Computed values

## Pd-Ni-Ag-Sn compound PdNi$_{2}$AgSn$_{2}$ [Cmmm], (100)-plane biaxial strain: +0.8%
AM05 results
cell volume per atom: 17.6 Å^3/atom

## ordered Sn$_{0.5}$Ge$_{0.25}$Si$_{0.25}$ [P3m1]
r2SCAN results
a: 4.246 Å
c: 7.156 Å
ρ$_{calc}$: 5.026 g cm⁻³
mean NN distance: 2.587 Å
shortest Sn nearest-neighbour distance: 2.599 Å
maximum first-shell Sn–neighbour separation r$_{max}$: 2.735 Å

## lanthanum lutetium bismuth oxide (LaLu$_{5}$Bi$_{2}$O$_{6}$) [Cm]
r2SCAN results
remark: doubtful: the cell and its end members may not have kept one structure
enthalpy of mixing ΔH$_{mix}$ from the C2/m end members La$_{3}$BiO$_{3}$ and Lu$_{3}$BiO$_{3}$: 24.91 meV per atom

## Zr$_{3}$SSe$_{5}$ [P3m1], (0001)-plane biaxial strain: +1%
rVV10 results
calculated direct gap E$_{g}$,dir: 0.812 eV

## Al5AsSb4 [R3m], +3% uniaxial strain along [1-100]
r2SCAN results
lowest Γ-point phonon frequency excluding acoustic modes (imaginary reported as negative): 40.39 cm^-1

## zirconium triselenide [P2$_{1}$/m], (001)-plane biaxial strain: -1.5%
r2SCAN+D3(BJ) results
elastic strain energy: 4.487 meV per atom
mean biaxial stress (tension positive): -2.048 GPa

## Pd-Ag compound Pd$_{3}$Ag [Pm$\bar{3}$m]
HSE06 results
cell volume per atom: 15.5 Å^3/atom

## ordered Ge$_{0.6}$Si$_{0.4}$ [Imm2]
GFN1-xTB (tight binding) results
lowest Γ-point phonon frequency excluding acoustic modes (imaginary reported as negative): 56.33 cm^-1

## Hf-Ta-Ag compound HfTaAg [P4/nmm]
HSE06 results
formation energy from the elements: -0.04 eV per atom

## K2AuBrCl3 [Amm2]
PBEsol results
transverse wave speed c$_{T}$ in a polycrystalline solid: 1.412 km/s
Θ$_{D}$ (elastic): 150.8 K

## potassium hafnium hydride (K$_{2}$HfH$_{6}$) [P$\bar{6}$2m], (0001)-plane biaxial strain: +1%
PBEsol results
calculated bandgap energy: 3.71 eV

## Sr-Ba-Ga compound Sr$_{2}$BaGa [P4mm]
SevenNet-0 (machine-learned potential) results
lowest Γ-point phonon frequency excluding acoustic modes (imaginary reported as negative): 37.96 cm^-1